Calculated properties

Q: What does r²SCAN+rVV10 give for the reaction [C6H5O3P]H* + MoCl5 → [C6H5O3P]MoCl4* + HCl at a full inhibitor layer of phenylphosphonic acid (bound by PhPO3H2 → PC6H6O3* + ½ H2; 4.5 per nm²), less one molecule per cell, on bare TiN(100) surface (1.78 nm² cell) (remark: not checked against measurements)?
A: The reaction energy (from the separated reactants to the adsorbed products) is -0.01 eV and the reaction energy (from the separated reactants to the separated products) is -0.19 eV.

Task: estimate the r²SCAN+rVV10 result for the reaction O-H* + HfCl4 → O-HfCl3* + HCl at a full inhibitor layer of butanethiol (bound by BuSH + OH* → C4H9S* + H2O; 3.8 per nm²), less one molecule per cell, on m-HfO2(-111) with surface hydroxyls present as bridging OH (2.3 nm⁻²) and terminal OH (2.3 nm⁻²) (1.31 nm² cell) (remark: not checked against measurements).
Answer: reaction energy (from the separated reactants to the adsorbed products) -1.35 eV and reaction energy (from the separated reactants to the separated products) -0.96 eV

Q: What does r²SCAN+rVV10 give for the reaction Ru(PhEt)(Et-chd) → Ru(Et-chd)* + PhEt* (Ru(PhEt)(Et-chd) = (1-ethyl-1,4-cyclohexadiene)(ethylbenzene)ruthenium) on clean (111) surface of copper (1.48 nm² cell) (remark: not checked against measurements)?
A: The reaction energy (from the separated reactants to the adsorbed products) is -1.65 eV.

Task: estimate the optB88-vdW//r²SCAN+rVV10 result for the reaction O-[C4H12NSi]* + Mo(NMe2)4 → O-Mo(NMe2)3* + [C4H12NSi]NMe2 (Mo(NMe2)4 = tetrakis(dimethylamido)molybdenum) at a full inhibitor layer of bis(dimethylamino)dimethylsilane (bound by SiMe2(NMe2)2 + H* → SiC4H12N* + C2H7N; 2.1 per nm²) on amorphous SiO2 surface bearing 4.1 OH groups per nm² (1.45 nm² cell) (remark: not checked against measurements; one patch of a glass that a learned potential made; the slab has a lower form).
Answer: reaction energy (from the separated reactants to the separated products) 0.33 eV

Task: estimate the RPBE//r²SCAN+rVV10 result for the reaction C4H9S* → C4H9* + S* at a full inhibitor layer of butanethiol (bound by BuSH → C4H9S* + ½ H2; 6.1 per nm²) on clean (110) surface of tungsten (1.48 nm² cell) (remark: r2SCAN+rVV10 missed its lab check on layers' densities and losses; the products may lie far above their lowest places).
Answer: reaction energy (to the adsorbed products) 0.21 eV

Task: estimate the HSE06-D3(BJ)//r²SCAN+rVV10 result for the reaction Mo(CO)6 → Mo(CO)5* + CO on 2×1 reconstruction of Si(100) with one NH2 and one H coadsorbed on each dimer and NH2 at the same end of every dimer in a row (1.18 nm² cell) (remark: not checked against measurements).
Answer: reaction energy (from the separated reactants to the adsorbed products) -0.01 eV, reaction energy (from the separated reactants to the separated products) 0.16 eV and desorption energy of the gaseous product 0.17 eV

Q: What does optB88-vdW//r²SCAN+rVV10 give for the reaction MoCl5 → MoCl4* + Cl* at a full inhibitor layer of pyridine (bound by pyridine → C5H4N* + H*; 2.0 per nm²) on amorphous MoO3 with 4.1 OH/nm² (model of the native oxide on Mo) (1.46 nm² cell) (remark: not checked against measurements; a surface atom is drawn up, over an unknown barrier; its electronic state is in doubt; may be too low, as electrons probably enter the slab's coarsely sampled conduction band; one patch of a glass that a learned potential made)?
A: The reaction energy (from the separated reactants to the adsorbed products) is -2.51 eV.

Q: What does RPBE//r²SCAN+rVV10 give for the reaction Hf(MeCp)2Me2 → Hf(MeCp)2Me* + Me* (Hf(MeCp)2Me2 = dimethylbis(methylcyclopentadienyl)hafnium) on clean (110) surface of molybdenum (1.12 nm² cell) (remark: not checked against measurements)?
A: The reaction energy (from the separated reactants to the adsorbed products) is 0.47 eV.

Q: What does rev-vdW-DF2//r²SCAN+rVV10 give for the reaction RuO4 → RuO3* + O* at a full inhibitor layer of benzenethiol (bound by PhSH → C6H5S* + ½ H2; 1.9 per nm²), less one molecule per cell, on bare Ru(0001) (1.57 nm² cell) (remark: not checked against measurements; its electronic state is in doubt)?
A: The reaction energy (from the separated reactants to the adsorbed products) is -4.77 eV.